Simulation summary

orthorhombic Ti4PtZn (#65) was studied in PBEsol+DMFT, where its largest screened d-shell local moment in the paramagnetic phase equals 0.126 μ_B, its maximum instantaneous local moment of a d shell equals 1.663 μ_B and its quasi-particle mass in units of the bare band mass equals 1.152. hexagonal V2CN (#187) was studied in GGA-PBEsol, where its cell volume per atom equals 10.0 A^3/atom. LaGd2In3 (P4/mmm) was studied in LDA, where its density of states within about 0.2 eV of the Fermi energy equals 0.887 states/eV per atom, its degree of spin polarisation around EF equals -10.22 % and its largest local magnetic moment (spin contribution) equals 7.066 μ_B. Within GGA-PBEsol, monoclinic SnPb3STe2Se (#6) is found to have a D_calc of 7.638 g/cm3, a nearest-neighbor distance averaged over all atoms of 2.938 angstrom, a lattice parameter a of 6.330 angstrom, a cell parameter along the b axis of 4.360 angstrom, a lattice constant c of 8.718 angstrom and a lattice angle β of the conventional cell of 90.72 deg. Within revM06, hexagonal ordered KSe0.5S0.5 (#186) ((0001)-plane biaxial strain: +4.5%, cell clamped out of plane) is found to have a calculated min. direct gap of 3.830 eV. Within HSE12, monoclinic Ca2Sn3Al (#8) (at the lattice parameters of Ca2Ga3Al) is found to have a calculated energy band gap of 0.00 eV. Within OFR2, tetragonal Ru3ZnSi2 (#123) is found to have a density of states within about 0.4 eV of the Fermi energy of 0.563 states/eV per atom. triclinic ordered Zn0.5Cd0.5Al1.5Ga0.5O4 (#2) was studied in GGA-PBEsol, where its ΔHf equals -2.23 eV/atom.